DFT (PBEsol) gives AgAuPbO₂ (C2/c) a formation energy of -0.50 eV/atom.
DFT (r2SCAN) gives CsVTe₂ (C2/c) a largest spin moment on one atom of 2.098 μB.
hybrid DFT (HSE06) gives MgZrRhZn (F4̄3m) a density of states within about 0.2 eV of the Fermi level of 0.582 states/eV per atom and a mean Fermi velocity of 5.060 10⁵ m/s.
DFT (PBEsol) gives GaNbO4 (P2/c) a static dielectric constant of 26.4.
DFT (PBEsol) gives Ti₂NiSi (P4/mmm) a bulk modulus of 164 GPa.
hybrid DFT (HSE06) predicts that PdGa2 (Fm-3m) has a volume of 17.4 Å³/atom.
DFT (r2SCAN) predicts that Y3Ir2Zn (P4/mmm) (remark: doubtful: the k-mesh, or the interpolation on it, may be too coarse) has a Drude plasma energy (mean over directions) of 4.986 eV, a Drude plasma energy (in the basal plane) of 5.500 eV and a Drude plasma energy (along c) of 3.755 eV.
vdW-DF-cx gives A15 Mo₃Al a formation energy of -0.23 eV/atom.
DFT (PBEsol) predicts that HfTa₂V₃N₆ (P6̄m2) has a volume of 9.6 Å³/atom.
hybrid DFT (HSE06) predicts that TiRuPtAl (I4̄m2) has a calculated band gap of 0.00 eV.
DFT (PBEsol) predicts that rock-salt SrO (Fm-3m) (+3.6% shear strain between [001] and [110]) has an energy relative to the unstrained cell of 3.812 meV/atom and a shear stress of 1.973 GPa.
DFT (r2SCAN) predicts that Ge₄SSe₂Te (P4mm) has a hole mass (harmonic mean over directions) of 0.102 m_e.